DFT results

compound	system	theory	remark	Fermi level above the 4H-SiC VBM at which charge states +1 and 0 have equal formation energy [eV]
H at an interstitial site near the interface between (1-100)-oriented 4H-SiC and its SiO2 overlayer	2.9 Å into the 4H-SiC from interface 1, bonded to 1 C + 1 Si at charge +1, bonded to 3 Si at charge -1	HISS	one site in one model; a metastable level in HSE06; the same calculation in HSE06 missed its lab check	2.82